DFT results

Task: estimate the DFT (r2SCAN) result for ordered TiGe0.25Si1.75 (space group No. 5).
Answer: length of lattice vector a 4.816 angstrom, unit cell dimension b 8.269 angstrom, cell length c 8.563 angstrom, density ρ 4.487 g/cm³, ⟨dNN⟩ 2.532 angstrom and β (conventional cell) 90.04 °

Q: What does EAM (force field) give for Ti2MoCu3 (space group P3m1) (at 15 GPa)?
A: The average volume per atom is 13.4 Å^3/atom.

Task: estimate the DFT (r2SCAN) result for S8 Sn2 V1 W1 (space group No. 12).
Answer: near-Fermi-level density of states (DOS, window half-width ≈ 0.4 eV) 0.481 states/eV per atom

Q: What does PW91 give for Re1 S4 Ta1 (space group No. 187)?
A: The calculated band-gap energy is 0.00 eV.